1. Ca$_{4}$Au$_{3}$Al intermetallic (Pmm2): r2SCAN meta-GGA bulk modulus 47 GPa
2. gadolinium gold aluminum germanide (GdAuAl$_{4}$Ge$_{2}$) (R-3m): r2SCAN meta-GGA bulk modulus 91 GPa
3. MnNiIrGa intermetallic (I-4m2): r2SCAN meta-GGA bulk modulus 200 GPa
4. MgCl$_{2}$·2H$_{2}$O (C2/m): r2SCAN+rVV10 bulk modulus 28 GPa